VASP (PBEsol, Makov-Payne) predicts that Sn in Al42Ga6N48 at −1% strain has a depth of the (+1/−1) charge-state transition level of 0.526 eV, a U parameter of the defect centre of -0.238 eV and an optical ionization energy of 1.74 eV.